When Nb substituting for W (site 5 of 5) in W5Ge2Si8 (I4mm) (20% Nb) is calculated with PBEsol, the lattice parameter along the a axis is 3.230 Å, the length of lattice vector c is 39.88 Å, the avg. dopant–NN distance (10 neighbors) is 2.686 Å and the volume change per atom is 1.350 %.

When the CoGaNa₂O₄(010) surface (#12) (4.4 Å film) is calculated with vdW-DF-cx, the WF is 3.14 eV.

We ran r²SCAN+rVV10 on the rutile HfO₂(110) surface (6.9 Å film) and found that its EA is 3.31 eV. In experiments on HfO2 (phase not stated), the electron affinity is 2.7 eV.

We ran PBEsol on P substituting for O in Si2N2O (Cmc21) (16.7% P) and found that its calculated maximum gap around the Fermi energy is 3.183 eV and its calculated E_LUMO − E_HOMO is 0.787 eV.